Pd2P in Fm-3m
functional: r2SCAN meta-GGA
lowest zone-centre optic mode frequency (negative when imaginary): 157.1 cm⁻¹
electron-phonon coupling constant λ: 0.852
electron mean free path at 300 K: 4.350 nm

NbSi₂Ta₂Zr in #107
functional: GGA-PBEsol
lowest zone-centre optic mode frequency (negative when imaginary): 124.7 cm⁻¹

NiRu₂W in #123, uniaxially strained by +1% along [001]
functional: r2SCAN meta-GGA
lowest zone-centre optic mode frequency (negative when imaginary): 110.8 cm⁻¹

indium niobate in #30, (001)-plane biaxial strain: +2.4%, cell clamped out of plane
functional: r2SCAN meta-GGA
lowest zone-centre optic mode frequency (negative when imaginary): 117.8 cm⁻¹
mean high-frequency relative permittivity: 4.876
direction-averaged n(0): 2.208

calcium nickel nitride in #131
functional: HSE12s
lowest zone-centre optic mode frequency (negative when imaginary): 119.3 cm⁻¹

AlGa₂Ir₂Ti₃Zn in #38
functional: SevenNet-0 (machine-learned potential)
lowest zone-centre optic mode frequency (negative when imaginary): 53.00 cm⁻¹

PbRuTeO6 in P312, +2% biaxial strain in the (0001) plane, other dimensions held
functional: r2SCAN meta-GGA
lowest zone-centre optic mode frequency (negative when imaginary): 60.16 cm⁻¹

Au2InSn3 in P-4m2
functional: GGA-PBEsol
lowest zone-centre optic mode frequency (negative when imaginary): 35.92 cm⁻¹
phonon resistivity ρph perpendicular to c at T = 300 K: 19.41 uOhm cm
phonon-induced electrical resistivity in the c direction at 300 K: 17.30 uOhm cm
electron-phonon coupling constant λ: 0.573
electron mean free path at 300 K: 7.576 nm

CuHfTi in #129
functional: HSE06 hybrid DFT
lowest zone-centre optic mode frequency (negative when imaginary): 76.28 cm⁻¹

Au₂KPSe₄ in #23, at a pressure of 6 GPa
functional: GGA-PBEsol
lowest zone-centre optic mode frequency (negative when imaginary): -45.15 cm⁻¹

Li₂O₄PTl in #121
functional: GGA-PBEsol
lowest zone-centre optic mode frequency (negative when imaginary): 68.36 cm⁻¹

AlAuTe₂ in #122
functional: r2SCAN meta-GGA
lowest zone-centre optic mode frequency (negative when imaginary): 19.20 cm⁻¹

Mn₅Rh in #189
functional: r2SCAN meta-GGA
remark: doubtful
lowest zone-centre optic mode frequency (negative when imaginary): 121.8 cm⁻¹

AlBiHNa in #186
functional: HSE06 hybrid DFT
lowest zone-centre optic mode frequency (negative when imaginary): 30.19 cm⁻¹

PbSc in #63
functional: PET-MAD-S 1.6 (machine-learned potential)
lowest zone-centre optic mode frequency (negative when imaginary): 38.68 cm⁻¹

GaMgNbOs in #216
functional: PET-MAD-S 1.6+D3(BJ) (machine-learned potential)
lowest zone-centre optic mode frequency (negative when imaginary): 161.0 cm⁻¹

RhSrZn in #187
functional: HSEsol
lowest zone-centre optic mode frequency (negative when imaginary): 105.5 cm⁻¹

1T-vanadium disulfide
functional: DFT-LDA
lowest zone-centre optic mode frequency (negative when imaginary): 267.8 cm⁻¹

Cu2HgSiSeS2Te in Cm, -0.5% uniaxial strain along [100]
functional: r2SCAN meta-GGA
lowest zone-centre optic mode frequency (negative when imaginary): 20.85 cm⁻¹

GaGeSbSe in #156
functional: DFT-LDA
remark: doubtful: it relaxed to a cell whose proportions differ from the given one's by over 8%
lowest zone-centre optic mode frequency (negative when imaginary): 49.86 cm⁻¹

Al₂GaN₄Sc in #65, biaxial ε∥ = -1%, (100) plane
functional: GGA-PBEsol
lowest zone-centre optic mode frequency (negative when imaginary): 177.2 cm⁻¹
average lattice thermal conductivity at 300 K: 17.97 W/m·K
directionally averaged lattice thermal conductivity at 300 K without isotope scattering: 18.08 W/m·K

zinc silicate in #121, at a pressure of 3 GPa
functional: GGA-PBEsol
lowest zone-centre optic mode frequency (negative when imaginary): 142.4 cm⁻¹
average lattice thermal conductivity at 300 K: 16.66 W/m·K
lattice thermal conductivity perpendicular to the c axis at 300 K: 14.10 W/m·K
κL,c(300 K): 21.77 W/m·K
directionally averaged lattice thermal conductivity at 300 K without isotope scattering: 17.38 W/m·K

Ti2ZrS4Se2 in P3m1, -1% biaxial strain in the (0001) plane
functional: rVV10
lowest zone-centre optic mode frequency (negative when imaginary): 25.16 cm⁻¹

Cr2Pd in P4/nmm, at 2 GPa
functional: r2SCAN meta-GGA
lowest zone-centre optic mode frequency (negative when imaginary): 93.82 cm⁻¹